At the r²SCAN+rVV10 level, an O atom (in ClMoO2; bonded to Mo, and to Si of the surface) of reacted MoO2Cl2 (split into ClMoO2 (on Ge and Si) and Cl (on Si)) on bare Si0.5Ge0.5(100) slab with surface dimers buckled in a p(2 × 2) pattern (coverage 0.82 per nm²) (remark: one random arrangement of the alloy; other products may be lower) shows a r(O-Mo) of 1.90 Å, an O–Si bond length to the surface of 1.68 Å and a height above the topmost non-hydrogen atom of the adsorbate-free surface of 1.0 Å.
At the r²SCAN+rVV10 level, an O atom (in MoO2; bonded to Mo, and to Ir of the surface) of the adsorbed product of the step MoO2Cl* → MoO2* + Cl* (earlier: MoO2Cl2 dissociates at its bond to Cl) on pristine Ir(111) (coverage 0.98 per nm²) (remark: the product may have lower forms) shows a r(O-Mo) of 1.81 Å, an O–Ir bond length to the surface of 2.10 Å and a height above the topmost non-hydrogen atom of the adsorbate-free surface of 2.1 Å.
According to r²SCAN+rVV10, an O atom (in Cl2HMoO2; bonded to Mo, and to Si of the surface) of reacted MoO2Cl2 (turned into Cl2HMoO2 (with H from the slab, on Si)) on H–Si(110) (one Si–H bond per top-layer atom) (coverage 0.80 per nm²) (remark: other products may be lower) has a r(O-Mo) of 1.86 Å, an O–Si bond length to the surface of 1.67 Å and a height above the topmost non-hydrogen atom of the adsorbate-free surface of 1.3 Å.
According to r²SCAN+rVV10, an O atom (in ClMoO2; bonded to Mo, and to Ga of the surface) of the adsorbed product of the step MoO2Cl2 → MoO2Cl* + Cl* on bare (010) face of beta-Ga2O3 (coverage 0.73 per nm²) (remark: the surface is metastable, as it has a lower form; the product may have lower forms) has a r(O-Mo) of 1.78 Å, an O–Ga bond length to the surface of 1.89 Å and a height above the topmost non-hydrogen atom of the adsorbate-free surface of 1.4 Å.
At the r²SCAN+rVV10 level, an O atom (bonded to Mo) of intact adsorbed MoOCl4 on surface of dried amorphous SiO2, with exposed Si atoms under strain and 1.4 free OH per square nanometre (coverage 0.69 per nm²) (remark: one small patch, and a learned potential made the glass; the surface is metastable, as it has a lower form; at best metastable, as a reacted form is lower) shows a r(O-Mo) of 1.66 Å and a height above the topmost non-hydrogen atom of the adsorbate-free surface of 3.2 Å.
According to r²SCAN+rVV10, an O atom (bonded to Mo, and to Al of the surface; one of 2 alike) of intact adsorbed MoO2Cl2 on clean (110) surface of NiAl (coverage 1.08 per nm²) has a r(O-Mo) of 1.81 Å, an O–Al bond length to the surface of 1.85 Å and a height above the topmost non-hydrogen atom of the adsorbate-free surface of 1.9 Å.
According to r²SCAN+rVV10, an O atom (in Cl2MoO; bonded to Mo, and to 2 Co of the surface) of the adsorbed product of the step MoO2Cl2 → MoOCl2* + O* on pristine Co(0001) (coverage 1.19 per nm²) (remark: the product may have lower forms) has a r(O-Mo) of 1.80 Å, a closest O–Co contact distance to the surface of 2.02 Å, a longest O–Co bond length to the surface of 2.07 Å and a height above the topmost non-hydrogen atom of the adsorbate-free surface of 1.7 Å.
At the r²SCAN+rVV10 level, an O atom (in ClMoO2; bonded to Mo, and to Sn of the surface) of the adsorbed product of the step MoO2Cl2 → MoO2Cl* + Cl* on pristine (110) facet of rutile-type SnO2 (coverage 0.78 per nm²) (remark: the product may have lower forms) shows a r(O-Mo) of 1.79 Å, an O–Sn bond length to the surface of 2.15 Å and a height above the topmost non-hydrogen atom of the adsorbate-free surface of 0.6 Å.
According to r²SCAN+rVV10, an O atom (in HMoO3; bonded to Mo; accepting an H bond from O) of the adsorbed product of the step O-MoO2Cl* + H2O → O-MoO2(OH)* + HCl (earlier: MoO2Cl2 binds at O-H and loses Cl as HCl) on non-crystalline InGaZnO4 carrying 6.9 OH per nm² of surface (coverage 0.86 per nm²) (remark: one small patch, and a learned potential made the glass; the surface is metastable, as it has a lower form; the product may have lower forms) has a r(O-Mo) of 1.70 Å, a H-to-acceptor distance in the hydrogen bond received from oxygen of 2.03 Å and a height above the topmost non-hydrogen atom of the adsorbate-free surface of 1.0 Å.
According to r²SCAN+rVV10, an O atom (in ClMoO2; bonded to Mo; accepting an H bond from S; one of 2 alike) of the adsorbed product of the step S-H* + MoO2Cl2 → S-MoO2Cl* + HCl on zinc-blende ZnS(110), with one H2S for each top Zn, a third of them split into SH and H (coverage 0.82 per nm²) (remark: the surface is metastable, as it has a lower form; the product may have lower forms) has a r(O-Mo) of 1.71 Å, a H-to-acceptor distance in the hydrogen bond received from sulfur of 2.13 Å and a height above the topmost non-hydrogen atom of the adsorbate-free surface of 1.1 Å.